Relaxed structures from a DFT study of an As vacancy near the interface of pseudomorphic In0.5Ga0.5P on GaAs(001)

They can include metastable forms and reference structures, such as a clean host or a free molecule. Learned potentials proposed many of the starting structures, and made any amorphous part.

A periodic cell (As47Ga76In20P48, charge +2, net moment 1 μB), relaxed in r2SCAN:
191
Lattice="11.3359 0 0 0 11.3359 0 0 0 33.8213" pbc="T T T"
Ga 2.833 2.836 0.621
Ga 8.501 2.835 0.621
Ga 2.834 8.503 0.621
Ga 8.501 8.503 0.621
Ga -0.001 0.001 0.655
Ga 5.668 0.001 0.655
Ga 0 5.669 0.655
Ga 5.667 5.669 0.655
As 1.405 1.441 2.056
As 7.073 1.44 2.056
As 4.261 4.231 2.056
As 9.93 4.231 2.056
As 1.406 7.108 2.056
As 7.073 7.109 2.056
As 4.262 9.899 2.056
As 9.929 9.899 2.056
Ga 2.834 0.003 3.439
Ga 8.502 0.002 3.44
Ga 2.835 5.672 3.441
Ga 8.503 5.671 3.439
Ga -0.001 2.836 3.484
Ga 5.668 2.837 3.482
Ga 0 8.504 3.482
Ga 5.669 8.505 3.483
As 4.246 1.412 4.883
As 9.913 1.412 4.884
As 1.422 4.263 4.884
As 7.09 4.262 4.881
As 4.247 7.081 4.884
As 9.914 7.08 4.883
As 1.422 9.93 4.881
As 7.09 9.93 4.884
Ga 0 0.001 6.287
Ga 5.669 0.005 6.29
Ga 2.836 2.838 6.284
Ga 8.499 2.837 6.284
Ga 0 5.673 6.288
Ga 5.672 5.673 6.287
Ga 2.836 8.509 6.284
Ga 8.503 8.506 6.286
As 1.417 1.42 7.709
As 7.085 1.422 7.714
As 4.257 4.253 7.71
As 9.917 4.254 7.709
As 1.417 7.096 7.71
As 7.086 7.091 7.713
As 4.253 9.923 7.714
As 9.92 9.922 7.714
Ga 2.838 0.009 9.113
Ga 8.499 0.001 9.117
Ga 5.668 2.837 9.115
Ga 11.329 2.831 9.104
Ga 2.843 5.681 9.103
Ga 8.506 5.676 9.113
Ga -0.001 8.507 9.115
Ga 5.674 8.511 9.115
As 4.255 1.423 10.548
As 9.919 1.423 10.544
As 1.417 4.254 10.517
As 7.089 4.254 10.543
As 4.255 7.094 10.541
As 9.92 7.095 10.547
As 1.416 9.929 10.543
As 7.085 9.922 10.549
Ga 2.822 2.85 11.92
Ga 8.491 2.823 11.948
Ga 0.011 5.66 11.914
Ga 5.688 5.692 11.936
Ga 2.854 8.529 11.938
Ga 11.321 11.332 11.946
Ga 5.671 0.005 11.952
Ga 8.503 8.509 11.955
As 1.455 1.41 13.377
As 7.087 1.412 13.388
As 4.264 4.231 13.363
As 9.906 4.298 13.373
As 1.388 7.103 13.359
As 7.095 7.085 13.385
As 4.25 9.937 13.386
As 9.913 9.93 13.387
Ga 11.14 2.649 14.605
Ga 3.067 5.912 14.593
Ga 5.687 2.836 14.794
Ga 8.481 5.673 14.833
Ga 5.69 8.528 14.768
Ga 11.333 8.525 14.793
Ga 2.834 11.319 14.835
Ga 8.491 11.329 14.814
As 4.25 1.449 16.207
As 7.075 4.229 16.226
As 9.936 7.099 16.205
As 1.405 9.898 16.226
As 7.077 9.903 16.233
As 9.917 1.426 16.265
As 4.291 7.136 16.26
Ga 5.662 0.001 17.646
Ga 5.686 5.655 17.639
Ga 0.008 11.316 17.642
Ga 8.48 2.842 17.678
Ga 11.249 5.745 17.733
Ga 2.821 8.521 17.674
Ga 8.5 8.499 17.68
Ga 2.921 2.738 17.785
P 1.453 1.327 18.974
P 7.136 1.331 18.958
P 4.182 4.35 18.956
P 9.86 4.313 18.971
P 1.491 6.985 18.953
P 7.139 6.999 18.959
P 4.194 10.001 18.96
P 9.862 9.999 18.957
In 5.665 2.819 20.398
In 11.333 2.831 20.42
Ga 2.827 5.66 20.435
Ga 8.489 5.676 20.419
In 5.667 8.5 20.396
In 11.324 8.497 20.392
Ga 2.843 11.322 20.423
Ga 8.498 11.331 20.41
P 4.116 1.425 21.807
P 9.781 1.421 21.806
P 1.545 4.234 21.817
P 7.208 4.236 21.8
P 4.119 7.095 21.803
P 9.786 7.091 21.804
P 1.544 9.895 21.8
P 7.214 9.904 21.801
Ga 8.496 2.827 23.247
In 5.664 5.666 23.232
In 11.331 5.666 23.237
Ga 2.833 8.495 23.25
Ga 8.498 8.501 23.247
In 5.668 11.33 23.23
In 11.331 11.328 23.228
Ga 2.833 2.828 23.256
P 1.531 1.412 24.64
P 7.198 1.416 24.642
P 4.132 4.244 24.644
P 9.794 4.244 24.641
P 1.532 7.085 24.644
P 7.201 7.085 24.64
P 4.13 9.913 24.64
P 9.799 9.912 24.642
In 5.667 2.831 26.084
In 11.332 2.829 26.079
Ga 2.832 5.665 26.066
Ga 8.498 5.666 26.065
In 5.666 8.499 26.08
In 11.334 8.5 26.084
Ga 2.832 11.331 26.065
Ga 8.5 11.333 26.064
P 4.131 1.4 27.479
P 9.799 1.401 27.479
P 1.531 4.261 27.477
P 7.2 4.263 27.48
P 4.132 7.069 27.479
P 9.799 7.068 27.479
P 1.532 9.93 27.48
P 7.2 9.93 27.478
In 11.334 -0.001 28.933
Ga 2.832 2.832 28.878
Ga 8.5 2.833 28.879
In 5.666 5.667 28.933
In 11.334 5.666 28.932
Ga 2.833 8.5 28.879
Ga 8.5 8.5 28.878
In 5.666 11.334 28.933
P 1.547 1.443 30.315
P 7.215 1.443 30.314
P 4.117 4.223 30.314
P 9.786 4.223 30.315
P 1.547 7.111 30.314
P 7.215 7.111 30.315
P 4.118 9.891 30.315
P 9.785 9.891 30.314
Ga 2.833 0 31.709
Ga 8.501 0 31.709
Ga 2.833 5.668 31.709
Ga 8.501 5.668 31.709
In -0.001 2.834 31.756
In 5.667 2.834 31.756
In -0.001 8.502 31.756
In 5.667 8.502 31.756
P 4.188 1.327 33.154
P 9.856 1.327 33.154
P 1.478 4.342 33.154
P 7.145 4.342 33.154
P 4.188 6.995 33.154
P 9.857 6.995 33.154
P 1.477 10.01 33.154
P 7.146 10.01 33.154

A periodic cell (As47Ga76In20P48, charge +3), relaxed in r2SCAN:
191
Lattice="11.3359 0 0 0 11.3359 0 0 0 33.8213" pbc="T T T"
Ga 2.834 2.835 0.618
Ga 8.502 2.835 0.618
Ga 2.834 8.503 0.618
Ga 8.502 8.503 0.618
Ga 0 0.001 0.652
Ga 5.668 0.001 0.652
Ga 0.001 5.669 0.652
Ga 5.668 5.669 0.652
As 1.405 1.441 2.052
As 7.074 1.44 2.052
As 4.262 4.231 2.052
As 9.93 4.23 2.052
As 1.406 7.108 2.052
As 7.074 7.108 2.052
As 4.262 9.899 2.052
As 9.93 9.899 2.052
Ga 2.835 0.003 3.43
Ga 8.502 0.002 3.431
Ga 2.836 5.672 3.431
Ga 8.503 5.67 3.429
Ga -0.001 2.835 3.474
Ga 5.668 2.837 3.473
Ga 0.001 8.504 3.473
Ga 5.669 8.505 3.474
As 4.247 1.412 4.874
As 9.914 1.411 4.876
As 1.423 4.262 4.873
As 7.091 4.262 4.872
As 4.247 7.081 4.876
As 9.914 7.08 4.874
As 1.423 9.93 4.872
As 7.09 9.93 4.875
Ga 0 0 6.272
Ga 5.669 0.004 6.274
Ga 2.835 2.838 6.268
Ga 8.499 2.837 6.269
Ga 0.002 5.672 6.272
Ga 5.673 5.673 6.273
Ga 2.837 8.51 6.269
Ga 8.503 8.506 6.27
As 1.418 1.42 7.695
As 7.085 1.421 7.702
As 4.256 4.254 7.696
As 9.918 4.254 7.695
As 1.417 7.095 7.696
As 7.086 7.093 7.702
As 4.255 9.923 7.702
As 9.918 9.921 7.702
Ga 2.84 0.012 9.091
Ga 8.498 -0.001 9.098
Ga 5.665 2.835 9.092
Ga 11.327 2.828 9.081
Ga 2.846 5.683 9.081
Ga 8.51 5.678 9.091
Ga 5.676 8.513 9.097
Ga 11.333 8.503 9.092
As 4.257 1.422 10.535
As 9.918 1.422 10.529
As 1.417 4.254 10.495
As 7.087 4.255 10.518
As 4.256 7.096 10.527
As 9.919 7.096 10.534
As 1.417 9.926 10.518
As 7.085 9.923 10.538
Ga 5.672 0.005 11.935
Ga 8.478 2.821 11.916
Ga 2.822 2.854 11.889
Ga 0.016 5.66 11.883
Ga 5.696 5.693 11.908
Ga 2.855 8.537 11.911
Ga 8.503 8.51 11.938
Ga 11.319 11.319 11.912
As 4.269 4.231 13.344
As 9.896 4.304 13.347
As 1.387 7.107 13.341
As 1.461 1.397 13.35
As 7.087 1.412 13.377
As 7.095 7.086 13.372
As 4.25 9.938 13.374
As 9.913 9.931 13.375
Ga 11.052 2.559 14.488
Ga 3.131 5.976 14.517
Ga 5.697 2.846 14.778
Ga 8.465 5.664 14.819
Ga 0.007 8.538 14.775
Ga 5.693 8.531 14.755
Ga 2.825 11.306 14.821
Ga 8.489 11.328 14.802
As 4.275 1.425 16.189
As 7.072 4.23 16.223
As 9.902 7.134 16.183
As 1.405 9.897 16.223
As 7.076 9.907 16.223
As 9.919 1.429 16.265
As 4.295 7.141 16.261
Ga 5.697 5.658 17.635
Ga 0.008 11.304 17.635
Ga 8.466 2.841 17.669
Ga 2.826 8.535 17.669
Ga 8.476 8.521 17.686
Ga 5.679 11.319 17.653
Ga 11.057 5.954 17.914
Ga 3.114 2.558 17.959
P 1.445 1.311 18.999
P 7.139 1.332 18.964
P 9.843 4.304 18.995
P 4.188 4.356 18.968
P 1.5 6.99 18.964
P 7.134 7.002 18.967
P 4.196 9.999 18.969
P 9.862 10.002 18.962
In 5.684 2.816 20.432
In 5.667 8.5 20.414
In 11.321 8.517 20.424
Ga 8.499 11.332 20.422
In 0.007 2.84 20.454
Ga 2.817 5.646 20.472
Ga 8.471 5.684 20.45
Ga 2.851 11.305 20.456
P 4.119 1.422 21.82
P 9.78 1.421 21.812
P 1.544 4.234 21.847
P 7.207 4.241 21.825
P 4.116 7.092 21.81
P 9.785 7.094 21.816
P 1.546 9.895 21.824
P 7.216 9.906 21.808
Ga 2.839 2.822 23.282
Ga 8.499 2.825 23.268
In 5.657 5.67 23.259
In 11.324 5.673 23.265
Ga 2.835 8.489 23.272
Ga 8.496 8.505 23.263
In 5.673 11.326 23.251
In 11.327 11.332 23.251
P 7.201 7.088 24.649
P 4.132 9.91 24.65
P 1.532 1.411 24.654
P 7.2 1.416 24.653
P 4.132 4.242 24.659
P 9.793 4.242 24.653
P 1.532 7.086 24.659
P 9.797 9.911 24.652
In 5.67 2.83 26.103
In 11.333 2.829 26.097
Ga 2.832 5.664 26.084
Ga 8.496 5.666 26.08
In 5.667 8.499 26.099
In 11.333 8.502 26.102
Ga 2.833 11.328 26.081
Ga 8.5 11.333 26.08
P 4.131 1.398 27.486
P 9.8 1.399 27.487
P 1.531 4.261 27.486
P 7.201 4.264 27.489
P 4.132 7.068 27.487
P 9.799 7.067 27.485
P 1.533 9.931 27.489
P 7.2 9.932 27.486
In -0.001 -0.001 28.945
Ga 2.833 2.831 28.887
Ga 8.502 2.833 28.889
In 5.667 5.667 28.946
In 11.334 5.666 28.944
Ga 2.833 8.5 28.889
Ga 8.5 8.5 28.888
In 5.667 11.334 28.945
P 1.548 1.444 30.319
P 7.216 1.444 30.319
P 4.117 4.221 30.318
P 9.786 4.222 30.319
P 1.547 7.111 30.318
P 7.216 7.112 30.319
P 4.118 9.89 30.319
P 9.786 9.89 30.318
Ga 2.834 0 31.713
Ga 8.502 0 31.712
Ga 2.833 5.667 31.712
Ga 8.502 5.668 31.713
In 0 2.834 31.761
In 5.667 2.834 31.761
In 0 8.502 31.76
In 5.668 8.502 31.761
P 4.189 1.327 33.155
P 9.857 1.326 33.154
P 1.478 4.342 33.154
P 7.146 4.342 33.154
P 4.189 6.994 33.154
P 9.857 6.994 33.155
P 1.478 10.01 33.154
P 7.146 10.01 33.154

A periodic cell (As47Ga76In20P48, charge +1), relaxed in r2SCAN:
191
Lattice="11.3359 0 0 0 11.3359 0 0 0 33.8213" pbc="T T T"
Ga 2.834 2.835 0.622
Ga 8.502 2.835 0.623
Ga 2.834 8.503 0.623
Ga 8.502 8.503 0.622
Ga 0 0.001 0.656
Ga 5.668 0.001 0.655
Ga 0.001 5.669 0.655
Ga 5.668 5.669 0.656
As 1.406 1.44 2.06
As 7.074 1.439 2.06
As 4.262 4.231 2.06
As 9.931 4.231 2.06
As 1.407 7.107 2.06
As 7.075 7.108 2.06
As 4.263 9.899 2.06
As 9.93 9.898 2.06
Ga 2.835 0.003 3.448
Ga 8.503 0.002 3.449
Ga 2.836 5.671 3.449
Ga 8.504 5.67 3.448
Ga 0.001 2.836 3.492
Ga 5.668 2.836 3.49
Ga 0.001 8.503 3.49
Ga 5.67 8.505 3.491
As 4.247 1.412 4.892
As 9.915 1.411 4.892
As 1.424 4.262 4.894
As 7.091 4.261 4.889
As 4.248 7.08 4.892
As 9.916 7.079 4.892
As 1.423 9.929 4.889
As 7.091 9.93 4.894
Ga 0.001 0 6.302
Ga 5.67 0.004 6.305
Ga 2.837 2.838 6.301
Ga 8.501 2.836 6.298
Ga 0.003 5.672 6.306
Ga 5.674 5.672 6.301
Ga 2.837 8.509 6.298
Ga 8.505 8.505 6.301
As 1.417 1.419 7.723
As 7.086 1.422 7.728
As 4.26 4.254 7.724
As 9.918 4.252 7.723
As 1.42 7.096 7.725
As 7.088 7.09 7.726
As 4.254 9.922 7.727
As 9.922 9.921 7.728
Ga 2.838 0.009 9.135
Ga 8.501 0 9.137
Ga 5.671 2.838 9.138
Ga 11.328 2.827 9.127
Ga 2.847 5.682 9.127
Ga 8.508 5.674 9.135
Ga 0.002 8.507 9.138
Ga 5.676 8.511 9.134
As 1.419 4.253 10.53
As 4.255 1.424 10.564
As 9.918 1.418 10.566
As 7.093 4.253 10.564
As 4.261 7.097 10.561
As 9.923 7.091 10.563
As 1.418 9.93 10.564
As 7.087 9.921 10.564
Ga 2.821 2.851 11.945
Ga 0.015 5.657 11.94
Ga 5.672 0.005 11.974
Ga 8.492 2.819 11.982
Ga 5.695 5.693 11.966
Ga 2.858 8.532 11.968
Ga 8.506 8.507 11.978
Ga 11.32 11.329 11.981
As 1.454 1.412 13.398
As 7.078 1.412 13.412
As 4.267 4.231 13.378
As 9.912 4.294 13.394
As 1.391 7.103 13.374
As 7.11 7.082 13.41
As 4.25 9.947 13.409
As 9.916 9.916 13.413
Ga 3.066 5.907 14.618
Ga 11.153 2.658 14.651
Ga 5.657 2.817 14.836
Ga 5.699 8.534 14.783
Ga 11.317 8.491 14.836
Ga 8.484 11.32 14.83
Ga 2.849 0.011 14.876
Ga 8.513 5.685 14.877
As 7.075 4.226 16.232
As 1.405 9.896 16.232
As 9.907 1.415 16.273
As 4.147 1.549 16.27
As 10.048 6.984 16.273
As 4.298 7.142 16.264
As 7.079 9.901 16.253
Ga 5.619 0.045 17.634
Ga 2.563 3.073 17.593
Ga 0.255 5.379 17.553
Ga 8.494 2.851 17.695
Ga 5.673 5.643 17.652
Ga 8.551 8.449 17.667
Ga 2.81 8.505 17.687
Ga 0.018 11.326 17.66
P 7.13 1.332 18.95
P 1.459 1.371 18.935
P 4.148 4.346 18.929
P 9.904 4.322 18.932
P 1.483 6.95 18.926
P 7.146 6.994 18.949
P 4.189 10.006 18.949
P 9.863 9.99 18.949
In 5.632 2.832 20.35
In -0.001 8.464 20.349
Ga 2.828 0.017 20.378
In 11.313 2.812 20.401
Ga 2.85 5.686 20.408
Ga 8.52 5.66 20.378
In 5.67 8.503 20.372
Ga 8.493 11.325 20.394
P 4.111 1.429 21.789
P 9.771 1.41 21.806
P 1.547 4.236 21.786
P 7.209 4.229 21.762
P 4.131 7.106 21.803
P 9.79 7.087 21.788
P 1.543 9.895 21.762
P 7.212 9.9 21.794
In 5.662 -0.001 23.204
Ga 2.826 2.837 23.227
Ga 8.485 2.828 23.223
In 0.003 5.659 23.208
In 5.678 5.661 23.201
Ga 2.831 8.508 23.223
Ga 8.503 8.495 23.226
In 0 11.315 23.2
P 1.529 1.41 24.622
P 7.193 1.416 24.632
P 4.135 4.248 24.625
P 9.792 4.244 24.623
P 1.533 7.087 24.626
P 7.204 7.081 24.629
P 4.129 9.919 24.629
P 9.8 9.909 24.631
Ga 2.83 0 26.048
Ga 2.834 5.667 26.043
Ga 8.502 5.663 26.048
Ga 8.499 11.332 26.045
In 5.662 2.833 26.065
In 11.33 2.828 26.055
In -0.001 8.496 26.065
In 5.665 8.498 26.058
P 4.129 1.403 27.471
P 9.799 1.401 27.468
P 1.531 4.26 27.462
P 7.2 4.261 27.47
P 4.132 7.07 27.468
P 9.8 7.068 27.472
P 1.532 9.93 27.47
P 7.199 9.928 27.467
Ga 2.83 2.834 28.866
Ga 8.5 2.832 28.867
In 0.001 5.663 28.918
In 5.667 5.667 28.919
Ga 2.833 8.501 28.867
Ga 8.5 8.5 28.867
In 5.666 11.334 28.918
In 11.334 11.335 28.919
P 1.546 1.443 30.309
P 7.215 1.442 30.309
P 4.117 4.224 30.308
P 9.786 4.223 30.309
P 1.547 7.109 30.308
P 7.215 7.11 30.31
P 4.118 9.891 30.309
P 9.786 9.891 30.309
Ga 2.833 0 31.704
Ga 8.501 -0.001 31.704
In 5.667 2.834 31.749
Ga 2.834 5.668 31.704
Ga 8.502 5.667 31.704
In 0 8.501 31.749
In 5.667 8.502 31.75
In -0.001 2.833 31.75
P 4.189 1.327 33.153
P 9.857 1.327 33.154
P 1.478 4.341 33.152
P 7.146 4.341 33.153
P 4.189 6.995 33.153
P 9.857 6.995 33.153
P 1.478 10.009 33.153
P 7.146 10.009 33.153

A periodic cell (As47Ga76In20P48, charge -1), relaxed in r2SCAN:
191
Lattice="11.3359 0 0 0 11.3359 0 0 0 33.8213" pbc="T T T"
Ga 2.844 2.846 0.633
Ga 8.513 2.847 0.636
Ga 2.844 8.515 0.634
Ga 8.511 8.514 0.634
Ga 0.01 0.016 0.669
Ga 5.677 0.013 0.666
Ga 0.009 5.682 0.666
Ga 5.678 5.682 0.667
As 1.42 1.456 2.071
As 7.086 1.453 2.067
As 4.275 4.244 2.067
As 9.945 4.246 2.072
As 1.417 7.122 2.066
As 7.086 7.122 2.07
As 4.275 9.912 2.07
As 9.942 9.913 2.067
Ga 2.856 0.023 3.473
Ga 8.522 0.022 3.469
Ga 0.027 2.862 3.518
Ga 5.69 2.856 3.51
Ga 2.854 5.691 3.466
Ga 8.522 5.691 3.473
Ga 0.02 8.526 3.51
Ga 5.689 8.525 3.515
As 4.273 1.435 4.908
As 9.939 1.434 4.901
As 1.453 4.292 4.915
As 7.113 4.281 4.906
As 4.266 7.098 4.904
As 9.938 7.105 4.908
As 1.443 9.95 4.905
As 7.114 9.952 4.909
Ga 0.03 0.034 6.333
Ga 5.702 0.034 6.339
Ga 2.877 2.87 6.338
Ga 8.54 2.866 6.327
Ga 0.033 5.711 6.343
Ga 5.693 5.694 6.332
Ga 2.86 8.529 6.329
Ga 8.535 8.536 6.336
As 1.446 1.461 7.737
As 7.133 1.45 7.748
As 9.959 4.282 7.741
As 7.113 7.113 7.736
As 4.278 9.948 7.737
As 4.303 4.276 7.765
As 1.445 7.136 7.765
As 9.954 9.959 7.753
Ga 2.868 0.046 9.156
Ga 8.553 0.047 9.192
Ga 0.048 2.881 9.179
Ga 5.752 2.873 9.197
Ga 2.861 5.694 9.174
Ga 8.54 5.703 9.161
Ga 5.702 8.535 9.157
Ga 0.039 8.572 9.204
As 4.313 1.438 10.558
As 9.969 1.482 10.609
As 1.45 4.288 10.6
As 7.195 4.274 10.623
As 4.289 7.12 10.562
As 9.942 7.127 10.571
As 7.123 9.947 10.572
As 1.441 10.032 10.615
Ga 5.724 0.032 12.001
Ga 2.911 2.847 11.984
Ga 5.723 5.698 11.971
Ga 11.317 5.701 12.017
Ga 8.539 8.544 12.007
Ga 2.867 8.56 11.96
Ga 0.046 0.14 12.103
Ga 8.654 2.907 12.131
As 1.443 7.148 13.329
As 7.143 1.438 13.421
As 4.297 4.303 13.362
As 7.129 7.093 13.403
As 4.292 9.934 13.387
As 9.929 9.991 13.425
As 1.509 1.579 13.533
As 10.162 4.245 13.609
Ga 2.567 5.463 14.745
Ga 2.882 0.013 14.806
Ga 5.664 2.845 14.77
Ga 8.53 5.617 14.795
Ga 5.627 8.442 14.801
Ga 0.05 8.546 14.755
Ga 8.568 0.082 14.917
Ga 0.997 3.438 15.269
As 10.097 1.594 16.126
As 4.128 6.99 16.122
As 4.244 1.459 16.225
As 7.066 4.225 16.218
As 9.914 7.135 16.167
As 1.399 9.94 16.216
As 7.051 9.895 16.193
Ga 2.456 2.765 17.424
Ga 11.231 0.017 17.586
Ga 8.512 2.749 17.565
Ga 5.56 5.623 17.563
Ga 2.823 8.483 17.567
Ga 5.643 11.325 17.609
Ga 8.433 8.489 17.652
Ga 11.103 5.838 17.801
P 4.011 4.254 18.79
P 7.112 1.321 18.929
P 7.071 6.949 18.907
P 1.464 6.979 18.919
P 4.164 9.969 18.92
P 9.808 9.973 18.931
P 1.405 1.241 18.963
P 9.807 4.281 18.956
In 5.545 2.819 20.242
Ga 2.811 5.598 20.337
In 5.634 8.472 20.333
In 11.284 8.487 20.342
In 11.321 2.788 20.351
Ga 8.423 5.641 20.372
Ga 2.795 11.285 20.366
Ga 8.455 11.315 20.364
P 7.125 4.185 21.736
P 4.081 1.404 21.761
P 9.746 1.407 21.778
P 1.513 4.212 21.781
P 4.079 7.058 21.754
P 9.74 7.067 21.768
P 1.514 9.855 21.786
P 7.176 9.877 21.776
Ga 2.805 2.806 23.199
Ga 8.442 2.809 23.182
In 5.63 5.642 23.169
In 11.297 5.644 23.176
Ga 2.801 8.454 23.204
Ga 8.467 8.482 23.202
In 5.632 11.32 23.17
In 11.303 11.312 23.174
P 1.504 1.393 24.614
P 7.166 1.394 24.617
P 4.103 4.228 24.617
P 9.754 4.227 24.601
P 1.5 7.052 24.624
P 7.168 7.06 24.611
P 4.102 9.893 24.607
P 9.772 9.898 24.617
In 5.644 2.821 26.045
In 11.304 2.821 26.03
Ga 2.809 5.645 26.035
Ga 8.475 5.652 26.026
In 5.644 8.489 26.038
In 11.314 8.488 26.044
Ga 2.811 11.316 26.026
Ga 8.478 11.321 26.029
P 4.112 1.39 27.459
P 9.781 1.393 27.459
P 1.507 4.243 27.46
P 7.181 4.25 27.462
P 4.113 7.06 27.459
P 9.78 7.059 27.458
P 1.514 9.917 27.462
P 7.181 9.916 27.46
Ga 2.818 2.824 28.858
Ga 8.489 2.829 28.86
In 5.655 5.665 28.909
In 11.323 5.664 28.909
Ga 2.822 8.495 28.86
Ga 8.489 8.495 28.858
In 5.656 11.332 28.909
In 11.324 11.333 28.908
P 1.538 1.438 30.308
P 7.207 1.44 30.306
P 4.109 4.22 30.303
P 9.778 4.222 30.306
P 1.538 7.107 30.306
P 7.206 7.108 30.306
P 4.111 9.889 30.305
P 9.778 9.89 30.304
Ga 2.833 0.003 31.706
Ga 8.502 0.004 31.706
Ga 2.833 5.672 31.705
Ga 8.501 5.672 31.706
In 0 2.841 31.752
In 5.668 2.841 31.751
In 0 8.51 31.752
In 5.668 8.509 31.752
P 4.193 1.333 33.153
P 9.861 1.334 33.155
P 1.481 4.348 33.155
P 7.15 4.348 33.156
P 4.192 7.002 33.154
P 9.86 7.002 33.153
P 1.481 10.017 33.157
P 7.149 10.016 33.155

A periodic cell (As47Ga76In20P48, charge +3), relaxed in r2SCAN:
191
Lattice="11.3359 0 0 0 11.3359 0 0 0 33.8213" pbc="T T T"
Ga 5.67 0.001 0.649
Ga 2.836 2.834 0.614
Ga 8.504 2.835 0.617
Ga 0.001 5.669 0.648
Ga 2.835 8.501 0.617
Ga 8.503 8.503 0.615
Ga 0.002 0.002 0.65
Ga 5.669 5.669 0.65
As 1.407 1.442 2.052
As 7.074 1.44 2.051
As 4.262 4.23 2.051
As 9.933 4.232 2.051
As 1.405 7.107 2.052
As 7.074 7.109 2.051
As 4.264 9.899 2.051
As 9.931 9.9 2.051
Ga 2.836 0.002 3.45
Ga 8.503 0.002 3.453
Ga 0.005 2.84 3.495
Ga 5.669 2.835 3.493
Ga 2.833 5.667 3.452
Ga 8.503 5.67 3.45
Ga 0.001 8.504 3.493
Ga 5.67 8.504 3.495
As 4.248 1.411 4.886
As 9.917 1.416 4.883
As 1.422 4.263 4.897
As 7.09 4.262 4.883
As 4.244 7.079 4.882
As 9.913 7.083 4.885
As 1.422 9.93 4.883
As 7.09 9.93 4.889
Ga 0.004 0.007 6.314
Ga 5.669 0.004 6.322
Ga 2.841 2.833 6.321
Ga 8.506 2.84 6.311
Ga 5.666 5.669 6.314
Ga 11.332 5.678 6.325
Ga 2.833 8.502 6.31
Ga 8.503 8.506 6.318
As 1.42 1.417 7.729
As 7.092 1.426 7.722
As 4.26 4.251 7.73
As 9.912 4.259 7.729
As 1.413 7.101 7.731
As 7.077 7.089 7.721
As 4.249 9.915 7.721
As 9.922 9.931 7.722
Ga 8.508 0.01 9.158
Ga 0.008 2.847 9.152
Ga 5.688 2.84 9.164
Ga 2.827 5.665 9.152
Ga 8.484 5.673 9.162
Ga 0.001 8.528 9.164
Ga 5.664 8.503 9.157
Ga 2.835 11.324 9.161
As 4.271 1.405 10.544
As 9.9 7.113 10.543
As 9.929 1.435 10.56
As 1.416 4.255 10.563
As 7.087 4.255 10.599
As 4.242 7.084 10.558
As 1.416 9.93 10.599
As 7.084 9.923 10.556
Ga 0.002 0.049 12.02
Ga 2.859 2.811 11.96
Ga 8.541 2.841 12.022
Ga 5.635 5.675 12.011
Ga 11.307 5.699 11.954
Ga 2.835 8.479 12.013
Ga 8.493 8.518 11.995
Ga 5.678 11.333 11.992
As 7.102 1.42 13.396
As 1.437 1.48 13.426
As 4.195 4.246 13.409
As 9.973 4.282 13.42
As 1.401 7.037 13.404
As 7.077 7.081 13.394
As 4.243 9.922 13.395
As 9.918 9.948 13.395
Ga 8.572 0.076 14.849
Ga 5.678 2.86 14.771
Ga 8.488 5.651 14.81
Ga 5.604 8.443 14.809
Ga 0.019 8.519 14.769
Ga 2.811 11.329 14.813
Ga 0.359 3.207 14.887
Ga 2.495 5.343 14.881
As 4.288 1.414 16.18
As 10.087 1.598 16.161
As 7.075 4.23 16.216
As 4.117 6.964 16.151
As 9.897 7.142 16.175
As 1.405 9.9 16.217
As 7.074 9.903 16.181
Ga 11.32 0.028 17.581
Ga 8.527 2.816 17.615
Ga 5.644 5.683 17.58
Ga 2.852 8.48 17.614
Ga 5.692 11.306 17.63
Ga 8.468 8.531 17.662
Ga 11.13 5.882 17.801
Ga 3.057 2.618 17.857
P 7.16 1.331 18.92
P 4.188 4.349 18.943
P 1.493 6.988 18.938
P 7.12 7 18.923
P 4.195 9.982 18.925
P 9.862 10.023 18.918
P 1.455 1.318 18.961
P 9.853 4.313 18.955
Ga 8.503 -0.001 20.383
In 0.01 2.842 20.398
In 5.69 2.812 20.369
Ga 2.816 5.645 20.424
Ga 8.476 5.686 20.39
In 5.667 8.499 20.37
In 11.318 8.52 20.359
Ga 2.855 11.306 20.398
P 4.127 1.422 21.781
P 9.787 1.427 21.781
P 1.544 4.231 21.815
P 7.212 4.238 21.781
P 4.117 7.092 21.78
P 9.783 7.103 21.774
P 1.546 9.894 21.781
P 7.217 9.905 21.778
Ga 2.843 2.82 23.235
Ga 8.502 2.829 23.225
In 5.663 5.666 23.206
In 11.323 5.677 23.21
Ga 2.833 8.492 23.228
Ga 8.498 8.505 23.222
In 5.673 11.328 23.205
In 11.333 11.332 23.202
P 1.536 1.408 24.623
P 7.203 1.416 24.623
P 4.136 4.244 24.627
P 9.796 4.249 24.622
P 1.531 7.084 24.627
P 7.202 7.084 24.62
P 4.133 9.913 24.62
P 9.801 9.916 24.622
Ga 2.833 5.663 26.046
Ga 8.499 5.667 26.046
Ga 2.836 11.329 26.047
Ga 8.503 11.334 26.045
In 0 2.831 26.053
In 5.672 2.83 26.062
In 5.668 8.499 26.056
In 11.335 8.503 26.061
P 4.135 1.402 27.463
P 9.803 1.405 27.462
P 1.533 4.258 27.462
P 7.203 4.261 27.465
P 4.134 7.071 27.461
P 9.801 7.072 27.463
P 1.535 9.928 27.466
P 7.202 9.928 27.461
In 0.001 0 28.913
Ga 2.834 2.831 28.864
Ga 8.504 2.833 28.865
In 0 5.666 28.912
In 5.667 5.667 28.913
Ga 2.835 8.498 28.865
Ga 8.502 8.501 28.864
In 5.67 11.334 28.913
P 1.549 1.44 30.304
P 7.218 1.44 30.302
P 4.12 4.225 30.302
P 9.789 4.226 30.303
P 1.549 7.108 30.302
P 7.216 7.109 30.302
P 4.12 9.893 30.302
P 9.788 9.894 30.302
Ga 8.504 0 31.7
In 0.002 2.834 31.742
In 5.67 2.834 31.741
Ga 2.835 5.667 31.7
Ga 8.502 5.668 31.7
In 0.001 8.502 31.741
In 5.669 8.501 31.742
Ga 2.836 11.334 31.7
P 4.192 1.328 33.145
P 9.86 1.329 33.146
P 1.478 4.34 33.146
P 7.146 4.34 33.147
P 4.191 6.996 33.146
P 9.859 6.997 33.145
P 1.478 10.008 33.147
P 7.146 10.008 33.145
